Calculated properties

When germanium at the silicon position complexed with sulfur at the oxygen position in quartz (SiO2) in P3221, trigonal (charge +1, spin 1/2, about C1 symmetry, nucleus: Si with 3 O at 1.58 to 1.59 Å and 1 S at 2.18 Å, 2.18 Å from the atom with the most spin) is calculated with hybrid DFT (HSE06) (remark: the isotropic part lacks core polarization), the principal ²⁹Si hyperfine value (smallest in size) is 19.5 MHz, the principal ²⁹Si hyperfine value (middle in size) is 19.7 MHz and the principal ²⁹Si hyperfine value (largest in size) is 21.0 MHz. We ran hybrid DFT (HSE06) on gold at the silicon position in 4H-SiC in P63mc, hexagonal (4H polytype, charge -2, spin 1/2, on the hexagonal site of Si, about Cs symmetry, nucleus: Si with 4 C at 1.84 to 1.90 Å, 3.07 Å from the atom with the most spin, mean of 2 alike) (remark: rough, as it's sensitive to the k-mesh; the isotropic part lacks core polarization) and found that its principal ²⁹Si hyperfine value (smallest in size) is 17.4 MHz, its principal ²⁹Si hyperfine value (middle in size) is 19.0 MHz and its principal ²⁹Si hyperfine value (largest in size) is 19.4 MHz.